Simulation summary

We ran r²SCAN on Fe_Nb in WC-type NbN (space group P-6m2, No. 187) (1 in 18) and found that its density of states within about 0.4 eV of the Fermi level is 0.141 states/eV per atom, its spin polarisation near the Fermi level is 17.68 %, its net spin moment of the cell is 2.783 μB and its largest spin moment on one atom is 3.046 μB.